Calculated properties

compound  symmetry  system  method  remark  result
(110)-oriented 180° domain wall in tetragonal KNbO₃  -  under -3% biaxial strain in the plane normal to the polar axis  GGA-PBEsol  not checked against measurements  wall energy 50.7 mJ/m²; change in polarization across the wall 129.2 μC/cm²
decomposition of adsorbed SiHCl₃ to adsorbed SiHCl₂ and adsorbed Cl on silicon-terminated HfSi(210) (indexed with b < c < a)  -  -  RPBE//rev-vdW-DF2  not checked against measurements  reaction energy (each species adsorbed separately) -0.94 eV
amorphous indium gallium zinc oxide with an atomic ratio of In:Ga:Zn = 2:1:1  -  Ga atom (bonded to 5 O; 2.41 Å from the defect) at interstitial H (charge -1; as a hydroxyl; nearest metals Ga at 2.4 Å, Ga at 2.7 Å, In at 2.7 Å, Ga at 2.8 Å and Ga at 3.1 Å)  r²SCAN  such values missed their lab check; a learned potential made the glass; the structure isn't a minimum in HSE06; it may ionize in a larger cell; metals trap two of the electrons, and in HSE06 such forms are almost never as stable as charge +1  quadrupole coupling C_Q of ⁷¹Ga -6.3 MHz; field-gradient asymmetry η 0.28
A-type La₂O₃  -  Mn replacing La (MnLa), overall spin moment 2 μB when the defect charge is +4, 1 μB when it is +3  DD-r²SCAN  the spin is unsure; may be a broken-symmetry spin state; the host also self-traps holes; such barriers missed their lab check, and real ones can be far lower  classical capture barrier from the configuration-coordinate curves (hole capture at charge +3) 0.01 eV; Marcus capture barrier (hole capture at charge +3) 0.01 eV
neutral Mg atom interacting with a neutral Ir atom in vacuum  -  lowest electronic state found, unrestricted calculation  scalar-relativistic r²SCAN  -  net number of unpaired spins (1.4 Å apart) 1; net number of unpaired spins (1.5 Å apart) 1; net number of unpaired spins (1.6 Å apart) 1; net number of unpaired spins (1.8 Å apart) 1; net number of unpaired spins (2.2 Å apart) 3
amorphous Al2SiO5  -  reaction Al-O + HF → Al-F + H-O of one molecule with one Al-O bond, at one 1.72 Å bond picked for a low transition state, with the attacked Al bonded to 4 O, and the leaving O to 1 Si and 1 Al at an angle of 121° to the bond, with the molecule beside it, before it reacts  r²SCAN+rVV10  a learned potential made the glass  distance from the attacked Al to the leaving O 1.76 Å; distance from the attacked Al to the molecule's F 2.16 Å; distance from the molecule's F to the transferred H 0.99 Å; distance from the leaving O to the transferred H 1.62 Å
monoclinic HfO₂  P2₁/c  Se replacing O (SeO), Wyckoff position 4e, coordinated by 3 Hf and 1 O at an average distance of 2.19 Å  HSE  an unsure finite-size correction; the host's gap may be too narrow  transition level above valence band (+6/+4) 0.75 eV; transition level below conduction band (+6/+4) 4.93 eV
elementary step SiCl₂CH₂CHCH₂* → SiClCH₂CHCH₂* + Cl* at the Ni/Si-terminated (111) surface of NiSi  -  -  r²SCAN+rVV10//rev-vdW-DF2  the same calculation in rev-vdW-DF2 missed its lab check  activation barrier from the adsorbed reactant 0.12 eV
aqueous B(OH)F-OSi(OH)₃ + H2O reaction (B-O cleavage, borosilicate glass cluster model)  -  model with 3 extra explicit waters, reacting associatively in pure water  LC-ωPBE-D3(BJ)/SMD//B3LYP-D4  this method missed its lab check; the change with temperature is unreliable  log10 of the Eyring rate per bond in s⁻¹ (80 °C, in pure water) 6.5; log10 of the Eyring rate per bond in s⁻¹ (160 °C, in pure water) 6.0
Ru  P6₃/mmc  free-standing 0.64 nm thick (0001) film, 3 atomic planes, ordered array of 7.9 H adatoms per nm² on the upper surface, at 300 K, current flow in the [11̄00] direction  PBEsol on rescaled r²SCAN geometries  not checked against measurements  ballistic conductance per width (Fermi level shifted by -0.2 eV) 11.8 G₀/nm; ballistic conductance per width (Fermi level shifted by -0.1 eV) 12.2 G₀/nm; ballistic conductance per width (Fermi level shifted by +0.1 eV) 12.6 G₀/nm; ballistic conductance per width (Fermi level shifted by +0.2 eV) 12.8 G₀/nm
amorphous InGaZnO₄  -  Zn atom (bonded to 4 O; to 5 O without the defect; 2.42 Å from the defect) at an O vacancy holding one H (charge -1; as H on metal; the missing O was bonded to 1 In, 1 Ga and 2 Zn; nearest metals Ga at 1.7 Å, Zn at 2.0 Å, Zn at 2.4 Å, In at 3.1 Å and Ga at 3.2 Å)  r²SCAN  such values missed their lab check; a learned potential made the glass; it may ionize in a larger cell; metals trap two of the electrons, and in HSE06 such forms are almost never as stable as charge +1  quadrupole coupling C_Q of ⁶⁷Zn 29.6 MHz; field-gradient asymmetry η 0.53
gaseous SiHF2Cl⁻  -  doublet, anion of: chlorodifluorosilane  ωB97X-D3(BJ)  the ion is at best metastable  Hirshfeld charge on the Si atom 0.14 e; Hirshfeld charge on the H atom -0.12 e; least positive Hirshfeld charge on one F atom -0.31 e; most positive Hirshfeld charge on one F atom -0.27 e; Hirshfeld charge on the Cl atom -0.44 e; Hirshfeld spin population on the Si atom 0.65
one He atom on free-standing monolayer 1H-MoS2 with one Mo vacancy  -  -  HSE06-D3(BJ) on r²SCAN+rVV10 geometries  r2SCAN+rVV10 missed its lab check on the few such cases measured; partly strain, at r2SCAN+rVV10's lattice constant  energy relative to the free gas (at the transition state for passing through) 1.27 eV; barrier to pass through the sheet from its physisorption well 1.30 eV; barrier from its well within the opening to the highest point of its way through 0.67 eV
polar Pca2₁ Hf₀.₅Zr₀.₅O₂ with cation-site fractions of 12.5% In and 12.5% Ta  -  fully relaxed, single Hf₁₂Zr₁₂In₄Ta₄O₆₄ SQS  r²SCAN  not checked against measurements  Hill bulk modulus 185 GPa; Hill shear modulus 102 GPa
amorphous In-Ga-Zn oxide (In:Ga:Zn = 1:2:1)  -  Zn atom (neighbours O at 1.92, 1.95, 2.11 and 2.34 Å; H at 1.78 Å; nearest metal In at 3.22 Å; 1.78 Å from the defect) at interstitial H (charge 0; as H on metal; nearest metals Zn at 1.8 Å, Ga at 2.5 Å, Ga at 2.9 Å, Ga at 3.0 Å and Ga at 3.1 Å)  r²SCAN  a learned potential made the glass; the isotropic part lacks core polarization; this form is never the stable one in HSE06  isotropic ⁶⁷Zn hyperfine coupling -22.2 MHz; principal ⁶⁷Zn hyperfine value (smallest in size) -3.7 MHz; principal ⁶⁷Zn hyperfine value (middle in size) -30.6 MHz; principal ⁶⁷Zn hyperfine value (largest in size) -32.5 MHz
gas-phase dissociation MoOCl(OtBu)⁺ → MoO(OtBu)⁺ + Cl  -  -  ωB97M-V//ωB97X-D3(BJ)  not checked against measurements  dissociation energy at 0 K 3.78 eV
sapphire (Al₂O₃)  -  Ge replacing Al neighboring the Al vacancy (GeAl–VAl), charge -1, spin 1/2, about C1 symmetry, nucleus: Al with 6 O at 1.86 to 1.94 Å, 1.89 Å from the atom with the most spin  DD-PBE0 on HSE06 geometries  -  quadrupole coupling eQVzz/h of ²⁷Al -3.80 MHz; net spin on the atom (in its Voronoi cell) -0.005 electrons
a-SiO₂ with a surface OH coverage of 4.1 per nm²  -  reaction MoOF4 → MoOF3* + F* at a full inhibitor layer of (dimethylamino)trimethylsilane (bound by SiMe3(NMe2) + H* → SiC3H9* + C2H7N; 2.8 per nm²), in-plane cell area 1.45 nm²  rev-vdW-DF2//r²SCAN+rVV10  not checked against measurements; an unconfirmed saddle; one patch of a glass that a learned potential made; the slab has a lower form  transition-state energy (relative to the separated reactants) 0.84 eV; activation barrier (from the adsorbed state) 1.23 eV; shift of the transition-state energy by the inhibitor (inhibited less uninhibited surface, each at its best site) 0.89 eV
polar Pca2₁ ZrO₂ with cation-site fractions of 6.25% Y and 6.25% Ta  -  (001) thin film under -2% biaxial strain, one quasirandom Zr₂₈Y₂Ta₂O₆₄ supercell  GGA-PBEsol  not checked against measurements  mean static permittivity (at fixed strain) 24.9; static permittivity normal to the film (at fixed strain) 26.8; mean optical permittivity 5.51; static permittivity along the long axis a (at fixed strain) 21.5; static permittivity along b (at fixed strain) 26.5; static permittivity along the polar axis c (at fixed strain) 26.8
TiAlN₂  I4₁/amd  F trapped at a vacancy of Ti, F next to 2 Ti and 5 N and 1 Al, one Al atom moved from its own site to a site of Ti, including the vacancy's formation, F taken from F2 gas, removed Ti referred to the pure element  RPBE on rescaled r²SCAN geometries  not checked against measurements  solution energy (without zero-point energy) 2.93 eV; solution energy (with zero-point energy from r2SCAN) 2.98 eV
rutile TiO2 with 1 Be for Ti and 1 O vacancy in 8 formula units  -  lowest arrangement found, stress-free, space group P1, the ideal rutile cell's axes a ≤ b, single domain at 0 K and fixed strain  r²SCAN+rVV10 with PBEsol's Born charges and ε∞  this method missed its lab check; the cell is polar, so this may be a frozen ferroelectric's response; undoped rutile TiO2 comes out much too soft  mean static permittivity 48.7; static permittivity along a 45.0; static permittivity along b 48.1; static permittivity along c 53.0
ZrO₂ (polar orthorhombic Pca2₁) doped with Gd on 6.25% of the cation sublattice and charge-balanced by vacancies on 1.56% of O sites  -  (001) thin film under 0% biaxial strain, one quasirandom Zr₃₀Gd₂O₆₃ supercell  GGA-PBEsol  not checked against measurements  mean static permittivity (at fixed strain) 27.6; static permittivity normal to the film (at fixed strain) 31.5; mean optical permittivity 5.42; static permittivity along the long axis a (at fixed strain) 22.4; static permittivity along b (at fixed strain) 28.8; static permittivity along the polar axis c (at fixed strain) 31.5
reaction Mo(N(CH3)2)4* → Mo(CH3NCH2)(N(CH3)2)3* + H* on Mo(110) precovered with 3.4 N(CH3)2 per nm²  -  slab cell with a surface area of 1.75 nm²  RPBE//rev-vdW-DF2  the barrier may be too low, as DFT didn't follow the whole path; the reactant is unbound in this method, so this means little  activation barrier from the adsorbed reactant 0.27 eV
diffusion of the pair of substitutional Ge and a vacancy on Si sites along the Σ5 (001) twist grain boundary in diamond-cubic Si  -  charge state 0  GGA-PBEsol  not checked against measurements  segregation energy from the same defect in bulk Si (negative if bound) -2.01 eV
gas-phase ion-pair formation e⁻ + MoO2Cl(OMe) → MoOCl(OMe)⁺ + O⁻ + e⁻  -  -  B2GP-PLYP-D3(BJ)//ωB97X-D3(BJ)  not checked against measurements  thermochemical threshold energy at 0 K 13.22 eV
Ge(100)-(2×1), with one H on each dimer atom  -  reaction Ge-H* + MoO2Cl2 → Ge-MoO2Cl* + HCl (ligand exchange on a hydrogen-ended surface), 1.28 nm² cell  rev-vdW-DF2//r²SCAN+rVV10  not checked against measurements  activation barrier (from the adsorbed state) 1.05 eV; transition-state energy (relative to the separated reactants) 0.67 eV; reverse barrier (from the adsorbed products) 0.46 eV; overall barrier (largest rise from any state to a later one, desorption included) 1.05 eV
reaction Rh(acac)(cod)* → Rh(CH3C(O)CHC(CH2)O)(cod)* + H* on Rh(111) precovered with 10.2 Si per nm²  -  1.57 nm² cell, acac: acetylacetonate, cod: 1,5-cyclooctadiene  RPBE//rev-vdW-DF2  the barrier may be far too high, as the path may not begin at the reactant's lowest pose; only an estimate, as no saddle converged; it binds differently on the clean surface  energy of the transition state less that on the clean surface, both relative to the gas -0.96 eV
wurtzite AlN co-doped with Mg (16.7% of cation sites) and Hf (16.7% of cation sites)  -  (0001) thin film under -3% biaxial strain, one quasirandom Al₃₂Mg₈Hf₈N₄₈ supercell  r²SCAN+rVV10  this method missed its lab check  optical permittivity perpendicular to c 4.77; optical permittivity along c 5.00
bare (111) face of copper  -  1,3-dimethylimidazol-2-ylidene adsorbed, supercell area 0.88 nm², p_gas = 10 Pa  transition-state theory on rev-vdW-DF2//r²SCAN+rVV10  this method missed its lab check on desorption  log10 of the equilibrium fractional coverage by the intact molecule, ignoring reactions (250 °C) -0.1
amorphous In-Ga-Zn oxide (In:Ga:Zn = 1:3:2)  -  In atom (with a share of the trapped electrons; neighbours O at 2.14 and 2.43 Å; nearest metal Ga at 3.01 Å; 2.57 Å from the defect) at interstitial H (charge -1; as a hydroxyl; nearest metals Ga at 2.4 Å, Ga at 2.4 Å, In at 2.6 Å, In at 2.6 Å and Ga at 3.0 Å)  r²SCAN  a learned potential made the glass; it may ionize in a larger cell; metals trap two of the electrons, and in HSE06 such forms are almost never as stable as charge +1  gain of s electrons in the atom's sphere (relative to the same atom without the defect) 0.47
CH₂CHC on a C54 TiSi₂(131) surface terminated by both Si and Ti atoms (indexed with a < b < c)  -  -  RPBE//rev-vdW-DF2  the same calculation in rev-vdW-DF2 missed its lab check  formation energy (against CH4(g) and H2(g)) 3.55 eV
amorphous indium gallium zinc oxide with an atomic ratio of In:Ga:Zn = 3:1:2  -  12 non-hydroxyl O atoms (those within 4 Å of the defect) at interstitial H (charge -1; as a hydroxyl; nearest metals Zn at 2.3 Å, Zn at 2.5 Å, In at 2.8 Å, In at 2.8 Å and Zn at 2.9 Å)  r²SCAN  not checked against measurements; a learned potential made the glass; it may ionize in a larger cell; metals trap two of the electrons, and in HSE06 such forms are almost never as stable as charge +1; without the cell's charged background, about 0.2 eV higher per unit of positive charge  mean initial-state O 1s binding-energy shift (relative to the same atoms without the defect) 0.04 eV